Computed values

Calculations on Cs$_{2}$LiAsO$_{4}$ (space group Cmc2$_{1}$, orthorhombic) with DFT (r2SCAN) yield a static relative permittivity of 7.8.
With DFT (r2SCAN), we obtain for Ca$_{2}$Nb$_{2}$O$_{7}$ (space group Cc, monoclinic) a static relative permittivity of 100.3. When Ca2Nb2O7 (monoclinic, P21) is measured, the static permittivity is 45 (constant strain, 11 component).